First-principles data

Task: estimate the DFT-PBE result for ordered MgSe0.75Te0.25 in Cm.
Answer: conduction-band effective mass 0.19 mₑ